DFT results

monoclinic TiIrSi$_2$ [P2$_1$/m], (001) facet, 6.0 Å film; WC; calculated band gap E$_g$: 0.00 eV